Formula	Symmetry	System	Method	Remark	Result
Cd3SeTe2	C222	As(Te) defect (site 2 of 3), doped with 25% arsenic	rev-vdW-DF2	-	calculated E_gap (HOMO-LUMO) 0.000 eV
MgHg3Se2Te2	Cmm2	neutral Hg(i) defect, 32 atoms/cell	DFT (LDA)	-	calculated E_gap (HOMO-LUMO) 0.082 eV
γ-InSe	-	Au(In) defect (site 2 of 2), doped with 7.14% gold	rVV10	-	calculated E_gap (HOMO-LUMO) 0.000 eV
tetragonal scheelite BiVO4	-	Y(V) defect, doped with 12.5% yttrium	DFT-PBEsol	-	calculated E_gap (HOMO-LUMO) 0.568 eV
ordered In0.8Al0.2Sb	I-4	-	vdW-DF2	-	calculated E_gap (HOMO-LUMO) 0.000 eV
In3Ga5As7Sb	P1	Pb substituting for Ga (site 2 of 5), 1 in 10	MS0	-	calculated E_gap (HOMO-LUMO) 0.000 eV
La8PtGe5	I-4	Sb(Ge) defect (site 2 of 2), substitution level 1/10	DFT-HSE06	-	calculated E_gap (HOMO-LUMO) 0.000 eV
BaNCOI	Pnma	As substituting for C, 1 in 8	DD-RSH-CAM	-	calculated E_gap (HOMO-LUMO) 3.150 eV; net μ_spin per cell 1 μB; highest spin moment of any atom 0.483 μB
KRbU2O6	Fm-3m	neutral V(Rb) defect, 40 atoms/cell	HSEsol	-	calculated E_gap (HOMO-LUMO) 0.000 eV; net μ_spin per cell 7 μB; highest spin moment of any atom 0.761 μB
Ga8NP7	R3	-	WC	-	calculated E_gap (HOMO-LUMO) 0.000 eV
CdZn3Sn2O8	R-3m	neutral Cd-on-Sn antisite, 28-atom cell	DD-PBE0	-	calculated E_gap (HOMO-LUMO) 1.089 eV; net μ_spin per cell 2 μB; highest spin moment of any atom 0.426 μB
Ge6SSe3Te2	P1	neutral Te vacancy (site 1 of 2), 36-atom cell	DFT-PBEsol	-	calculated E_gap (HOMO-LUMO) 0.121 eV
Ga3AlB4N8	P3m1	Hg(B) defect (site 1 of 4), doped with 25% mercury	DFT-r2SCAN	-	calculated E_gap (HOMO-LUMO) 0.000 eV
Ge	P-3m1	-	DFT-r2SCAN	-	calculated E_gap (HOMO-LUMO) 0.089 eV
LiCu2SbSe4	I-42m	Sn(Sb) defect, substitution level 1/4	DFT-HSE06	-	calculated E_gap (HOMO-LUMO) 0.000 eV
In5GaAs6	P3m1	P(As) defect (site 6 of 6), substitution level 1/18	r2SCAN+D3(BJ)-ATM	-	calculated E_gap (HOMO-LUMO) 0.098 eV
GeSi6	R-3m	neutral V(Si) defect (site 3 of 6), 42 atoms/cell	DFT-PBEsol	doubtful: a label or description may not fit the structure that was computed	calculated E_gap (HOMO-LUMO) 0.000 eV
BaNb2O6	Pbam	Pb substituting for Nb, 1 in 8	DFT-HSE06	doubtful: the run may have ended in a false, metastable or unconverged electronic or spin state	calculated E_gap (HOMO-LUMO) 0.000 eV
SbTe	P-3m1	Sn(Sb) defect (site 1 of 3), substitution level 1/24	HSE06+D3(BJ)	-	calculated E_gap (HOMO-LUMO) 0.000 eV
Ga4AlAs2Sb3	Cm	neutral V(Ga) defect (next to 2 As and 2 Sb), 30 atoms/cell	DFT (LDA)	-	calculated E_gap (HOMO-LUMO) 0.000 eV
MnN4H8Cl2	C2/m	neutral Cl vacancy, 45-atom cell	GW (G0W0@r2SCAN)	-	calculated E_gap (HOMO-LUMO) 1.755 eV
AlB5N6	C2	Ge(B) defect (site 2 of 3), substitution level 1/20	GFN1-xTB (tight binding)	-	calculated E_gap (HOMO-LUMO) 0.000 eV
RaCd2As2	P-3m1	Si substituting for As, 8.33% Si	DFT-PBEsol	-	calculated E_gap (HOMO-LUMO) 0.000 eV
stannite Cu2HgSiTe4	I-42m	Pd substituting for Cu, 1 in 8	optB88-vdW	-	calculated E_gap (HOMO-LUMO) 0.000 eV